Computed values

Nb<sub>3</sub>VW<sub>4</sub> (P4/mmm) by r2SCAN → hyperbolic spectral bandwidth Δ(ħω) 0.00 eV, average interband contribution to Im(ε) in the 800–2500 nm range 28
NiB4 (Cm) by r2SCAN → hyperbolic spectral bandwidth Δ(ħω) 0.00 eV, average interband contribution to Im(ε) in the 800–2500 nm range 27
Ba<sub>2</sub>Ni<sub>3</sub>Ga<sub>5</sub> (Ibam) by r2SCAN → hyperbolic spectral bandwidth Δ(ħω) 0.00 eV, average interband contribution to Im(ε) in the 800–2500 nm range 38
Ba4Bi5As2 (P2/m) by r2SCAN+rVV10 → hyperbolic spectral bandwidth Δ(ħω) 0.27 eV, average interband contribution to Im(ε) in the 800–2500 nm range 25
CaRh<sub>2</sub>Ga<sub>3</sub> (P6/mmm) by r2SCAN → hyperbolic spectral bandwidth Δ(ħω) 0.00 eV, average interband contribution to Im(ε) in the 800–2500 nm range 35
ScRh<sub>3</sub>Zn<sub>2</sub> (P-3m1) by r2SCAN → hyperbolic spectral bandwidth Δ(ħω) 0.00 eV, average interband contribution to Im(ε) in the 800–2500 nm range 30
Mg<sub>5</sub>Ni<sub>9</sub>P<sub>7</sub> (P-6) by r2SCAN → hyperbolic spectral bandwidth Δ(ħω) 0.00 eV, average interband contribution to Im(ε) in the 800–2500 nm range 34
La<sub>2</sub>SnSi<sub>2</sub> (Cmmm) by r2SCAN → hyperbolic spectral bandwidth Δ(ħω) 0.00 eV, average interband contribution to Im(ε) in the 800–2500 nm range 29
Ta2MnCo3 (R-3m) by r2SCAN → hyperbolic spectral bandwidth Δ(ħω) 0.00 eV, average interband contribution to Im(ε) in the 800–2500 nm range 54
TbNi₂Ge₂ (I4/mmm, no. 139) by r2SCAN → hyperbolic spectral bandwidth Δ(ħω) 0.00 eV, average interband contribution to Im(ε) in the 800–2500 nm range 23
La<sub>2</sub>CuIn<sub>8</sub> (P4/mmm) by r2SCAN → hyperbolic spectral bandwidth Δ(ħω) 0.00 eV, average interband contribution to Im(ε) in the 800–2500 nm range 49
Ca<sub>2</sub>MgIr<sub>3</sub>Si<sub>4</sub> (P-4m2) by r2SCAN → hyperbolic spectral bandwidth Δ(ħω) 0.00 eV, average interband contribution to Im(ε) in the 800–2500 nm range 45